[r2SCAN+U shifted to the HSE06 gap] Ba2YCr3O7 in Pmmm: direct absorption at 589 nm = 13 per μm
[r2SCAN+rVV10 shifted to the HSE06 gap] CrSeBr (chromium selenide bromide) in Pmmn: direct absorption at 589 nm = 11 per μm
[r2SCAN+rVV10 shifted to the HSE06 gap] AgCuCl4 in C2/c: direct absorption at 589 nm = 27 per μm
[r2SCAN+U+rVV10 shifted to the HSE06 gap] CrH2Cl6 in C2/c: direct absorption at 589 nm = 8.3 per μm
[r2SCAN+rVV10 shifted to the HSE06 gap] Pd2N2F3 in C2/m: direct absorption at 589 nm = 24 per μm
[r2SCAN shifted to the HSE06 gap] Rb2Ag(CO3)2 in C2/m: direct absorption at 589 nm = 43 per μm
[r2SCAN+rVV10 shifted to the HSE06 gap] Au2Cl3 in Fdd2: direct absorption at 589 nm = 23 per μm
[r2SCAN+rVV10 shifted to the HSE06 gap] TlAg2SrCl8 in P2/m: direct absorption at 589 nm = 12 per μm
[r2SCAN+rVV10 shifted to the HSE06 gap] KBiGeS3 in P21/m: direct absorption at 589 nm = 9.9 per μm
[r2SCAN shifted to the HSE06 gap] K3Ag2O4 in Cmcm: direct absorption at 589 nm = 9.1 per μm
[r2SCAN+rVV10 shifted to the HSE06 gap] CuClF4 in P2/c: direct absorption at 589 nm = 12 per μm
[r2SCAN+rVV10 shifted to the HSE06 gap] KAg2CeCl8 in P-1: direct absorption at 589 nm = 12 per μm
[r2SCAN shifted to the HSE06 gap] Mg3CrN3 in P6_3/mmc: direct absorption at 589 nm = 7.9 per μm
[r2SCAN+rVV10 shifted to the HSE06 gap] KGeH in P2_1/m: direct absorption at 589 nm = 12 per μm
[r2SCAN shifted to the HSE06 gap + spin-orbit coupling] CsPtAtO6 in P312: direct absorption at 589 nm = 7.2 per μm
[r2SCAN+rVV10 shifted to the HSE06 gap] C19H12O2S in P-1: direct absorption at 589 nm = 9.5 per μm
[r2SCAN+rVV10 shifted to the HSE06 gap] Ag2SiF7 in C2/c: direct absorption at 589 nm = 15 per μm
[r2SCAN+U shifted to the HSE06 gap] FeO(SO4) in C2/c: direct absorption at 589 nm = 7.4 per μm
[r2SCAN+rVV10 shifted to the HSE06 gap] C24H30Fe4O14 in P-1: direct absorption at 589 nm = 5.4 per μm
[r2SCAN shifted to the HSE06 gap] SrV3O9 in C222_1: direct absorption at 589 nm = 19 per μm
[r2SCAN+U shifted to the HSE06 gap] BaErFe4O7 in C2 (remark: 4f levels left out): direct absorption at 589 nm = 15 per μm
[r2SCAN shifted to the HSE06 gap + spin-orbit coupling] SrBiSe3 in C2/m: direct absorption at 589 nm = 24 per μm
[r2SCAN+rVV10 shifted to the HSE06 gap] CsTlRuCl6 in P312: direct absorption at 589 nm = 16 per μm, efficiency of an ideal solar cell 0.5 μm thick by direct absorption = 12.8 %
[r2SCAN+U+rVV10 shifted to the HSE06 gap] GaV2Cl6 in C2/m: direct absorption at 589 nm = 26 per μm